DFT results

(110)-oriented Zr2TiNi surface [P4mm], 4.4 Å thick / vdW-DF3-opt2 (remark: doubtful: it includes the strain energy of another functional's geometry) / surface energy per unit area: 1.75 J m⁻²
HfMn8Al3 [P3m1], zinc on the aluminum site (Zn(Al)) (next to 3 Al, 1 Hf and 12 Mn), on 1 of 9 sublattice sites / PET-OMat-S (machine-learned potential) / substitution energy: 0.88 eV
Zr6RhSb2 [P31m] / r2SCAN+SOC / density of states within about 0.4 eV of the Fermi energy: 0.747 states/eV per atom
ScMoB2 [Amm2], neutral antisite scandium on the molybdenum sublattice (Sc(Mo)), 28-atom cell, μi = μi(pure element) / r2SCAN+SOC / formation energy: 0.56 eV